OFR2 gives a substitutional Zr impurity at the Ti site (ZrTi) in TiWRu3Co3 in P-4m2 (on 1 of 4 sublattice sites) a DOS near EF (about ±0.4 eV) of 1.103 states/eV per atom.
HSE06 predicts that a substitutional Co impurity at the Pd site (CoPd) in Nb2MnPd in P4/mmm (on 1 of 8 sublattice sites) has a DOS near EF (about ±0.4 eV) of 0.462 states/eV per atom.
PBEsol predicts that WMoCrC3 in P3m1 has a DOS near EF (about ±0.4 eV) of 0.254 states/eV per atom.
r2SCAN+SOC gives BaNb7O9 in P4/mmm a DOS near EF (about ±0.4 eV) of 0.238 states/eV per atom.
PBEsol gives Ba2AgZn3Sn4 in P-4m2 a DOS near EF (about ±0.4 eV) of 0.322 states/eV per atom.
r2SCAN gives a substitutional Al impurity at the vanadium site (Al_V) in V3Co in Pm-3n (on 1 of 24 sublattice sites) a DOS near EF (about ±0.4 eV) of 0.875 states/eV per atom.
TM gives SrLaCu2Sb2 in P-3m1 a DOS near EF (about ±0.4 eV) of 0.402 states/eV per atom.
r2SCAN predicts that HfSc5Au8 in Cmmm (remark: doubtful: the average over energy may be far from the value at the Fermi level itself, and can even change the other way) has a DOS near EF (about ±0.4 eV) of 0.680 states/eV per atom.